DFT results

With r2SCAN, we obtain for the point defect Sb(As) in Al₃BP₃As (space group Pmm2) (1-in-4 replacement) a substitution energy of 1.47 eV.
With PBEsol, we obtain for the point defect Mn(Fe) in EuFe₂Si₂ (space group I4/mmm) (1-in-10 replacement) a substitution energy of 0.42 eV.
Calculations on the point defect In(Si) in NbNiSi (space group P4/nmm) (1-in-8 replacement) with PET-OMAD-S (machine-learned potential) (remark: doubtful: the cell isn't fully relaxed) yield a substitution energy of 3.01 eV.
Calculations on Al substituting for Ta in TaS2 (space group R-3m) (1 in 8) with r2SCAN (remark: doubtful: it includes the strain energy of another functional's geometry) yield a substitution energy of 0.53 eV.
Calculations on I substituting for Te in PtTe (space group R-3m) (1 in 26) with r2SCAN (remark: doubtful: it includes the strain energy of another functional's geometry) yield a substitution energy of 0.44 eV.
Calculations on Hg substituting for Zn in Au2ZnAt4 (space group P-42m) (1 in 4) with rev-vdW-DF2 (remark: doubtful: it includes the strain energy of another functional's geometry) yield a substitution energy of 0.65 eV.
With r2SCAN, we obtain for the point defect P(As) in Ga₄N₃As (space group Pm) (1-in-4 replacement) a substitution energy of -0.74 eV.
With optPBE-vdW, we obtain for the point defect Co(In) (site 1 of 2) in In₃Te₄ (space group R3̄m) (1-in-12 replacement) (remark: doubtful) a substitution energy of 0.99 eV.